First-principles data

Calculations on Ga-site Zr (Zr_Ga) in GaAs (gallium monoarsenide) (neutral charge state, 1 unpaired electron, defect concentration 1 × 10²⁰ cm⁻³) with r²SCAN + T-matrix and Boltzmann transport (remark: this method missed its lab check; leaves out scattering by the defect's spin or reorientation) yield a lattice thermal conductivity (LTC) at T = 200 K of 20.8 W m-1 K-1, a lattice thermal conductivity (LTC) at T = 400 K of 13.0 W m-1 K-1 and a lattice thermal conductivity (LTC) at T = 600 K of 9.52 W m-1 K-1.